First-principles data

r2SCAN+rVV10 gives a top Y atom (originally bonded to 5 O) carrying 3 tfac (the surface has 3 H on its O atoms; tfac = trifluoroacetylacetonate) on pristine bixbyite Y₂O₃(111) surface (1.94 nm² surface cell) (remark: a state may be metastable) a Bader net atomic charge (NAC) of Y of 2.21 e, a net Bader charge of all ligands of -2.73 e, a Δz(Y), outward positive of 0.15 Å, a shortest Y–surface bond length of 2.08 Å and a remaining surface coordination of the Y atom, ligands excluded of 4.